Task: estimate the r²SCAN result for cubic CdCu₆O₈ (Fm3̄m, #225) (remark: the magnetic order is undecided).
Answer: largest atomic moment 0.45 μB, magnetisation 0.11 T, size of the spin polarisation at Fermi level 28 % and lead of parallel spins over the best other order -8 meV per magnetic atom